DFT results

hexagonal indium (In) in P6$_3$/mmc, (10$\bar{1}$0) slab, 5.8 Å thick layer / DFT (PBEsol) / work function: 4.08 eV; vs expt.: In (I4/mmm): work function = 4.1 eV